Within r²SCAN on r²SCAN+rVV10 geometries, a surface Mo atom (bonded to 10 Mo, and to 2 C and Co of the adsorbate; 0.2 Å above the adsorbate-free surface's top heavy atom; one of 3 alike) beside intact adsorbed CoCp2 on bare Mo(110) (coverage 0.89 per nm²) (remark: partly dissociated, with a bond stretched by over 18%) is found to have a Bader atomic charge q(Mo) in the electronic ground state of 0.36 e, a net Bader charge of the core-ionized molybdenum atom, core-hole charge included of -0.10 e and a range of initial-state Mo 3d5/2 core-level shifts among like atoms (max − min) of 0.08 eV.